Simulation summary

At the r2SCAN level, CaPtSn2 [P21/m] shows a field gradient Vzz (Ca) of 1.67 ×10²¹ V/m², a field gradient's asymmetry (Ca) of 0.02, a quadrupole coupling size (Ca) of 1.65 MHz and a highest NQR line (Ca) of 0.353 MHz.

According to r2SCAN, La₂MgIn₉ [P4/mmm] has a field gradient Vzz (La) of 0.41 ×10²¹ V/m², a field gradient's asymmetry (La) of 0.00, a quadrupole coupling size (La) of 2.04 MHz, a highest NQR line (La) of 0.436 MHz, a field gradient Vzz (Mg) of -0.05 ×10²¹ V/m² and a field gradient's asymmetry (Mg) of 0.00.